Computed values

1. reaction Ru(dmpd)* + H* → Ru* + Hdmpd* on Ru(0001), Hdmpd: 2,4-dimethyl-1,3-pentadiene, dmpd: 2,4-dimethylpentadienyl: harmonic transition-state theory on r2SCAN+rVV10//rev-vdW-DF2 (remark: the same calculation in rev-vdW-DF2 missed its lab check on barriers; the saddle is only one stage's, and another may be higher; DFT didn't follow the whole path) log10 of the forward rate constant in s⁻¹ (200 °C, per site at unit coverages) -3.4, log10 of the forward rate constant in s⁻¹ (300 °C, per site at unit coverages) -0.6, log10 of the forward rate constant in s⁻¹ (400 °C, per site at unit coverages) 1.3, log10 of the backward rate constant in s⁻¹ (300 °C, per site at unit coverages) 2.6
2. free-standing (011) slab of monoclinic (P21/c) Hf0.5Zr0.5O2 with 8 cation layers, Hf and Zr in alternate planes, with 5 H2O taken up on each face per 38 Å² cell: r2SCAN on r2SCAN+rVV10 geometries (remark: the same calculation in r2SCAN+rVV10 missed its lab check) surface energy (mean of both faces, relative to the crystal and free H2O at 0 K) -0.80 J/m², energy change from the bare film (per H2O taken up, negative if favorable) -1.155 eV